Simulation summary

the study of a defect (r2SCAN, along one configuration coordinate) run on CaGa2S4 [P21/c], P on S's site finished: FWHM of the defect emission band at 300 K = 0.39 eV, Huang-Rhys factor of the defect = 14.3
the study of a defect (r2SCAN, along one configuration coordinate) run on MgAs2 [No. 98], Zn substitutional on As (Zn_As) finished: FWHM of the defect emission band at 300 K = 0.39 eV, Huang-Rhys factor of the defect = 31.0
the study of a defect (r2SCAN, along one configuration coordinate) run on Al17O21N3 [No. 1], Zn substitutional on Al (Zn_Al) finished: FWHM of the defect emission band at 300 K = 0.81 eV, Huang-Rhys factor of the defect = 17.7
the study of a defect (r2SCAN, along one configuration coordinate) run on X2 phase Y2SiO5, Al substitutional on Si (Al_Si) finished: FWHM of the defect emission band at 300 K = 0.71 eV, Huang-Rhys factor of the defect = 20.8